{"compound": "tetragonal KReO4", "space_group": "I41/a", "method": "r2SCAN", "high-frequency dielectric constant ε_∞ (r2SCAN)": 2.64}
{"compound": "cubic LiTl2InF6", "space_group": "Fm-3m", "method": "r2SCAN", "high-frequency dielectric constant ε_∞ (r2SCAN)": 2.97}
{"compound": "tetragonal GeS2", "space_group": "I-42d", "method": "r2SCAN", "high-frequency dielectric constant ε_∞ (r2SCAN)": 5.52}
{"compound": "cubic BeF2", "space_group": "I-43m", "method": "r2SCAN", "high-frequency dielectric constant ε_∞ (r2SCAN)": 1.54}
{"compound": "orthorhombic TaO(PO4)", "space_group": "Pna21", "method": "r2SCAN", "high-frequency dielectric constant ε_∞ (r2SCAN)": 3.42}
{"compound": "MgSiTe5", "space_group": "I-4", "method": "r2SCAN", "high-frequency dielectric constant ε_∞ (r2SCAN)": 11.60}
{"compound": "monoclinic Tl2Hg3SeS3", "space_group": "Cc", "method": "r2SCAN", "high-frequency dielectric constant ε_∞ (r2SCAN)": 8.78}
{"compound": "rhombohedral AgBiHgI6", "space_group": "R3", "method": "r2SCAN", "high-frequency dielectric constant ε_∞ (r2SCAN)": 6.41}
{"compound": "orthorhombic Cs2MgBr4", "space_group": "Pnma", "method": "r2SCAN", "high-frequency dielectric constant ε_∞ (r2SCAN)": 2.60}
{"compound": "cation-ordered wurtzite Zn3WN4", "method": "r2SCAN", "high-frequency dielectric constant ε_∞ (r2SCAN)": 6.34}
{"compound": "orthorhombic Y2BeO4", "space_group": "Pnma", "method": "r2SCAN", "high-frequency dielectric constant ε_∞ (r2SCAN)": 3.52}
{"compound": "rhombohedral Sn3(BO3)2", "space_group": "R-3c", "method": "r2SCAN", "high-frequency dielectric constant ε_∞ (r2SCAN)": 4.81}